Calculated properties

YNbN2 (space group #194), niobium-site vanadium, 1 in 8 by r²SCAN -> substitution energy 1.22 eV
CsZnAs (space group #12), arsenic-site phosphorus, 1 in 12 by HSE06 -> calculated widest gap near the Fermi level 1.693 eV, calculated gap between filled and empty levels 1.693 eV
BaPtTeO6 (space group P312), (11-20) surface, 7.9 Å film by HSE06 (remark: doubtful: the cells may differ in a second way, such as a distortion that only some of them made, so their differences needn't come from the stated change) -> electron affinity 4.39 eV
Zr3TaC2N2 (space group R-3m), (11-20) surface, 6.4 Å film by GGA-PBEsol -> work function 3.41 eV
RuH (space group Fm-3m), (110) surface, 7.0 Å film by LDA -> density of states within about 0.2 eV of the Fermi level 0.879 states/eV per atom
ZrSn3Se8 (space group #10), 2D form, 2 layers by SOGGA -> electron affinity 5.73 eV
Co10Ni5Pt (space group #71) by EAM (force field) -> transverse speed of sound in a polycrystal 2.572 km/s, elastic Debye temperature 384.3 K
zinc-blende CdTe, cadmium-site platinum, 1 in 16 by TASK (remark: doubtful) -> net spin moment of the cell 2 μB, largest spin moment on one atom 0.732 μB
ordered Hf0.8Ti0.2N(110) surface (space group #87), 19.9 Å film by r²SCAN -> density of states within about 0.2 eV of the Fermi level 0.406 states/eV per atom
Ga5AlN6 (space group #6), neutral missing gallium atom (site 5 of 5), 24-atom cell by r2SCAN+D3(BJ) -> net spin moment of the cell 3 μB, largest spin moment on one atom 0.630 μB
AgIn3P2Te2 (space group P-4m2), Ge substituting for In (next to 2 P and 2 Te), 1 in 12 by r²SCAN -> calculated gap between filled and empty levels 0.000 eV
ZnBi2F8 (space group #12), fluorine-site oxygen (next to 1 Bi and 1 Zn), 1 in 32 by HSE06 -> lattice constant a 9.925 Å, lattice constant b 7.308 Å, lattice constant c 4.830 Å, mean distance from the doped site to its 2 nearest neighbours 2.085 Å, change in volume per atom 0.364 %
NbPd8 (space group I4/mmm), (100) surface, 8.2 Å film by r2SCAN+D3(BJ)-ATM -> density of states within about 0.2 eV of the Fermi level 0.986 states/eV per atom
Ca8As5P (space group I-4), neutral Ca vacancy (site 2 of 2), 28-atom cell by r²SCAN -> density of states within about 0.4 eV of the Fermi level 0.180 states/eV per atom
W3VS7Te (space group P3m1), neutral W vacancy (site 3 of 3), 36-atom cell, from the pure elements by PET-OMat-S (machine-learned potential) (remark: doubtful: it includes the strain energy of another functional's geometry) -> defect formation energy 5.70 eV
Ca7Mg2N6 (space group #12), nitrogen-site sulfur (5-fold site), 1 in 12 by r2SCAN+D4 -> net spin moment of the cell 1 μB, largest spin moment on one atom 0.050 μB
InAsO4 (space group I41/amd), neutral In vacancy, 36-atom cell by CAM-B3LYP (remark: doubtful) -> calculated widest gap near the Fermi level 5.156 eV, calculated gap between filled and empty levels 5.156 eV, net spin moment of the cell 1 μB, largest spin moment on one atom 0.726 μB
TaNb3Mo4 (space group Pmmm), neutral Mo vacancy (next to 4 Nb and 4 Ta), 32-atom cell by r²SCAN -> density of states within about 0.4 eV of the Fermi level 0.768 states/eV per atom
cubic perovskite TlMnCl3 (space group Pm-3m), In substituting for Mn, 1 in 6 by r2SCAN+rVV10 -> net spin moment of the cell 4 μB, largest spin moment on one atom 4.486 μB
CaVB4 (space group #191) by BEEF-vdW (remark: doubtful: it includes the strain energy of another functional's geometry) -> energy of formation -0.47 eV per atom
Ru2TaNbC3 (space group #2) by LDA -> density of states within about 0.4 eV of the Fermi level 0.408 states/eV per atom
Bi2S2Se (space group Immm) by HSE06 -> volume 30.0 Å³ per atom
SrAu4CuGa2(10-10) surface (space group #166), 5.1 Å film by HSE06 (remark: doubtful) -> density of states within about 0.2 eV of the Fermi level 0.352 states/eV per atom
Sr2Rh3Sb4(001) surface (space group #69), 6.6 Å film by HSEsol (remark: doubtful: it includes the strain energy of another functional's geometry) -> surface energy 0.38 J/m²